Formula	System	Method	Remark	Reactive adsorption energy from the gas (negative if exothermic) [eV]
adsorbed F2 on bare Ni(111)	coverage 1.20 per nm², reacted: split into 2 × F (on Ni), 1 F-F bond opened	RPBE	the same calculation in r2SCAN+rVV10 missed its lab check	-5.30
XeF2 adsorbed on bare monoclinic HfO2(001)	coverage 0.95 per nm², reacted: split into Xe (on Hf) and 2 × F (on Hf), 2 Xe-F bonds opened	r2SCAN+rVV10	not checked against measurements; the surface is metastable, as it has a lower form; other products may be lower	-4.75